Simulation summary

According to HSE03, orthorhombic TaRuCu2Pt2 [Imm2] (remark: doubtful: it includes the strain energy of another functional's geometry) has an energy of mixing from TaRuCu4 and TaRuPt4 in the F-43m structure of -81.64 meV/atom.